First-principles data

Formula & Symmetry & Case & Method & Remark & Result & measured \\
\hline
Bi$_{2}$Se & No. 164 & neutral vacancy on the Bi sublattice (site 2 of 4), in the selenium-rich limit, using a cell of 36 atoms & MACE-MPA-0 (machine-learned potential) & - & formation energy 1.3 eV & - \\
TiWO$_{4}$ & No. 119 & - & AM05 & - & density of states within about 0.2 eV of the Fermi level 0.316 states/eV per atom & - \\
NbGe2 & P6222 & - & GGA-PBE & doubtful: it includes the strain energy of another functional's geometry & formation energy -0.3 eV/atom & formation enthalpy = -0.301 eV/atom (hexagonal, 298 K, derived from disproportionation temperature and thermodynamic data) \\
IrCoSi$_{2}$(001) & No. 4 & 13.9 Å thick layer & GGA-PBEsol & doubtful: it includes the strain energy of another functional's geometry & surface energy 1.8 J/m2 & - \\